Computed values

crystal & symmetry & case & functional & remark & result \\
\hline
freestanding (011)-oriented antipolar Pbca ZrO₂ thin film with a thickness of 8 cation layers & - & H₂O adsorbed on both surfaces at 6 per 74 Å² each, indexed to lattice parameters 10.1, 5.3 and 5.1 Å & one-shot HSE06 on r²SCAN+rVV10 orbitals and geometries & not checked against measurements; some molecules are loosely bound and turn easily; sensitive to the arrangement of H; the k-mesh can miss a band edge & mean electron affinity of the two faces 1.39 eV \\
gas-phase oxidative addition of SiH₂Cl₂ to RuH₂(PF₃)₃ to form RuH₃(SiHCl₂)(PF₃)₃ & - & - & r²SCAN-D4 on a saddle from the learned potential OrbMol-v2 & not checked against measurements; DFT didn't confirm this saddle & saddle-point electronic energy relative to the reactant asymptote on the singlet PES (step 2 of 2) -119.7 kJ/mol \\
the gas-phase ligand exchange HfH3Cl + SiH4 → HfH4 + SiH3Cl & - & - & collision-limit rate theory on PW6B95-D3(BJ)//ωB97X-D3(BJ) & not checked against measurements; no saddle was found, and the real rate may be far lower & log10 of an upper bound on the high-pressure-limit rate coefficient in cm³ molecule⁻¹ s⁻¹ at 100 °C -29.1; log10 of an upper bound on the high-pressure-limit rate coefficient in cm³ molecule⁻¹ s⁻¹ at 200 °C -24.9; log10 of an upper bound on the high-pressure-limit rate coefficient in cm³ molecule⁻¹ s⁻¹ at 300 °C -22.2; log10 of an upper bound on the high-pressure-limit rate coefficient in cm³ molecule⁻¹ s⁻¹ at 400 °C -20.3 \\
c-boron nitride & - & La incorporated on the B sublattice, charge +2, defect conc. 1E20 cm-3, w/o free-carrier scattering & r²SCAN + T-matrix and Boltzmann transport & this method missed its lab check on dopants that give free carriers; the defect's scattering is probably a little low & phonon thermal conductivity kph at 300 K for a Casimir length of 20 nm 51.0 W/(m K); phonon thermal conductivity kph at 300 K for a Casimir length of 100 nm 113 W/(m K); phonon thermal conductivity kph at 300 K for a Casimir length of 1000 nm 176 W/(m K) \\
O vacancy near the SiO₂/Si(001) interface (model 3) & - & 0.1 Å into the amorphous SiO2 from interface 1, total charge 0, reaction: Si-Si + H2O → Si-OH + H-Si & DFT-r2SCAN & one path at one site in one model; only H's modes are counted; not checked against measurements & ZPE(TS) − ZPE(initial state), H isotope -0.145 eV; change in forward barrier height due to zero-point energy, deuterated -0.103 eV; ZPVE correction to the reverse reaction barrier with H -0.053 eV; ZPE correction to the reverse activation energy (D) -0.038 eV; reaction ZPE change, products minus reactants, with ¹H -0.092 eV; ΔZPE of reaction for D -0.065 eV \\
palladium silicide & P6̄2m & Na diffusing by the vacancy mechanism, at a Pd lattice site with a paired Pd vacancy, rich limits bounded by the pure elements or by spontaneously forming vacancies, no competing compounds included & optB86b-vdW on r²SCAN geometries & the same calculation in r2SCAN missed its lab check; diffusion in real samples may be far faster & activation energy for diffusion including vacancy formation in the palladium-rich limit 2.76 eV; activation energy for diffusion including vacancy formation in the silicon-rich limit 1.75 eV \\
gallium nitride & - & F–Li defect pair (F_N–Li_Ga), charge 0, Cs symmetry, local vibrational mode: the 6th highest of 6, in a phonon gap & DFT-r2SCAN & - & fraction of the mode's kinetic energy localized on the defect's Li atom 0.69; fraction of the mode's kinetic energy localized on the defect's F atom 0.03; angle between the c axis and the displacement of the defect Li atom 68 degrees \\
alpha-quartz GeO2 & P3121 & F on O's site next to Y on Ge's site, charge -2 & DFT-r2SCAN & such values missed their lab check & Ge 2p EB(defective) − EB(pristine) in the initial-state picture for an atom 3.7 Å from the defect centre -1.30 eV; Ge 2p EB(defective) − EB(pristine) in the initial-state picture for an atom 3.9 Å from the defect centre -0.94 eV; O 1s EB(defective) − EB(pristine) in the initial-state picture for an atom 3.9 Å from the defect centre -1.86 eV; Ge 2p EB(defective) − EB(pristine) in the initial-state picture for an atom 4.4 Å from the defect centre -1.50 eV \\
tungsten & Im3̄m & ordered substitutional alloy with P occupying 1/16 of the W sites, W₁₅P cell in Pm-3m, no net charge, uniaxial-stress tension in [100], other stress components zero & DFT-PBEsol & - & σ_true at 15% tensile strain 23.4 GPa \\
the gas-phase ion-pair formation e⁻ + CrCpF → CrF⁺ + Cp⁻ + e⁻ & - & - & PBE0-D3(BJ)//ωB97X-D3(BJ) & not checked against measurements & thermochemical threshold Eth(0 K) 9.51 eV \\
monoclinic gallium(III) oxide & - & F–Li defect pair (F_O–Li_Ga), charge +2, spin 3/2, on the Ga site with 4 O at a mean 1.84 Å and the O site with 4 Ga at a mean 2.01 Å, about Cs symmetry, nucleus: O with 1 Li at 1.88 Å and 2 Ga at 2.02 Å, with the most spin & r²SCAN on HSE06 geometries & the ground state is unsure & ¹⁷O nuclear quadrupole coupling e²Qq/h -13.7 MHz; integrated spin magnetization in the atom's Voronoi volume 0.871 electrons \\
interstitial F in amorphous In-Zn oxide (In:Zn = 1:3) & - & mean over sites & DD-PBE0 + transition-state theory with r²SCAN prefactors & a learned potential made the glass; not checked against measurements; a lower hop is often missed; one hop doesn't show how mobile it is & lg of the lowest-barrier F migration-hop rate in s⁻¹, charge -1, at 100 °C 1.8; lg of the lowest-barrier F migration-hop rate in s⁻¹, charge -1, at 250 °C 5.0; lg of the lowest-barrier F migration-hop rate in s⁻¹, charge -1, at 400 °C 6.7 \\
zinc-blende CdTe & F-43m & F on Te's site, charge -1, C2v symmetry, atom: the defect's F, with 2 Cd as neighbours & DFT-r2SCAN & - & Cd-F-Cd angle 153 degrees \\
V_Si near the nitrided SiO₂/4H-SiC interface on the polar faces & - & 3.2 Å deep on the 4H-SiC side of interface 1, nitrided SiO₂/Si-face 4H-SiC(0001) & HISS & one site in one model; the defect moves or rebonds away from this site; a broken-symmetry spin state; the same calculation in HSE06 missed its lab check & Fermi level above the 4H-SiC VBM at which charge states 0 and -2 have equal formation energy 2.39 eV \\
amorphous Al3O3N & - & reaction Al-N + NH3 → Al-NH2 + H-N of one molecule with one Al-N bond, at one 1.88 Å bond picked for a low transition state and for a low product, with the attacked Al bonded to 4 O and 1 N, and the leaving N to 4 Al at angles of 89°, 109° and 110° to the bond & PBE0-D3(BJ) on r²SCAN+rVV10 geometries & a learned potential made the glass; the attacked bond doesn't fully break & calculated Eg(Γ) at the transition state 5.63 eV; calculated cell bandgap at the Γ point after the reaction 5.55 eV \\
Al2SbAs & P-4m2 & interstitial Mn, an ordered alloy & r²SCAN+rVV10 with HSE06 band edges & a lower state may be missing; a further charge may be stable & most positive stable charge state 2 e; minimum stable charge state 0.00 e \\